First-principles data

## antifluorite K2Te
AM05 results
remark: doubtful
hole mass (harmonic mean over directions): 2.598 m_e

## SiO2 (space group Cc), uniaxial [010] strain of +3%
RPBE results
remark: doubtful
hole mass (harmonic mean over directions): 2.100 m_e

## GeC (space group P3m1), (0001) in-plane biaxial strain of -4.5%, no out-of-plane cell relaxation
DFT-r2SCAN results
hole mass (harmonic mean over directions): 0.472 m_e
energy relative to the unstrained cell: 87.76 meV/atom
mean in-plane stress, positive in tension: -29.03 GPa

## In4SeS3 (space group Pm)
WC results
hole mass (harmonic mean over directions): 0.305 m_e

## h-BN
DFT (LDA) results
remark: doubtful
hole mass (harmonic mean over directions): 0.888 m_e

## InScY2N4 (space group R3m)
vdW-DF-C09 results
hole mass (harmonic mean over directions): 0.424 m_e

## AlGaIn2N4 (space group Pm), uniaxial [010] strain of -1%
DFT-PBEsol results
hole mass (harmonic mean over directions): 0.285 m_e
energy relative to the unstrained cell: 0.859 meV/atom
uniaxial stress, positive in tension: -2.064 GPa

## CHfSiO6 (space group P1), biaxial ε∥ = +3%, (100) plane
SCAN results
hole mass (harmonic mean over directions): 2.401 m_e